DFT results

LuTaSe4 in #13, applied [001]–[010] shear of +3.6% by r2SCAN meta-GGA -> mean distance to the nearest neighbour 2.557 Å, shortest distance from Ta to its first shell of neighbours 2.420 Å, longest distance from Ta to its first shell of neighbours 2.667 Å
Cu2SnS3 in #164, at the lattice parameters of Cd2SnS3 by DFT (PBEsol) -> mean distance to the nearest neighbour 2.489 Å, mean distance from the Cu site to its 6 nearest neighbours 2.383 Å
AcAgSeO6 in #149, at the lattice parameters of AcAgTeO6 by r2SCAN meta-GGA -> mean distance to the nearest neighbour 1.949 Å, mean distance from the Se site to its 6 nearest neighbours 1.818 Å
PbHg2S2Se in C2, on the lattice of CdHg2S2Se by r²SCAN+rVV10 -> mean distance to the nearest neighbour 2.525 Å, mean distance from the Pb site to its 4 nearest neighbours 2.848 Å
Fe2WCSn in P4/mmm, on the lattice of Fe2CrCSn by r2SCAN meta-GGA -> mean distance to the nearest neighbour 2.129 Å, mean distance from the W site to its 2 nearest neighbours 2.029 Å
TaNb4Ru5 in P2/m, +2.4% uniaxial strain along [001], other dimensions held by r2SCAN meta-GGA -> mean distance to the nearest neighbour 2.664 Å, shortest distance from Ta to its first shell of neighbours 2.661 Å, longest distance from Ta to its first shell of neighbours 2.668 Å
HgPbF6 in #148, at the lattice parameters of HgCrF6 by r2SCAN meta-GGA -> mean distance to the nearest neighbour 2.084 Å, mean distance from the Pb site to its 6 nearest neighbours 2.060 Å
alpha-V2O5, applied [001]–[010] shear of +4.5% by r2SCAN meta-GGA -> mean distance to the nearest neighbour 1.696 Å, shortest distance from V to its first shell of neighbours 1.589 Å, longest distance from V to its first shell of neighbours 2.041 Å